compound & system & theory & remark & stretching force constant between H and O (the nearest O) [eV/Å²] & stretching force constant between H and Be (the nearest Be) [eV/Å²] & stretching force constant between H and O (the 2nd nearest O) [eV/Å²] & stretching force constant between H and Be (the 2nd to 3rd nearest Be) [eV/Å²] & stretching force constant between H and O (the 3rd to 4th nearest O) [eV/Å²] & stretching force constant between H and Be (the 4th nearest Be) [eV/Å²] \\
\hline
wurtzite beryllium oxide & H interstitial (H_i), net charge +1 e & DFT-PBEsol & its small supercell probably lowers the symmetry; rough, as an atom is too loosely held to be harmonic & 43.5 & 3.1 & -0.7 & 1.9 & -0.7 & 1.9 \\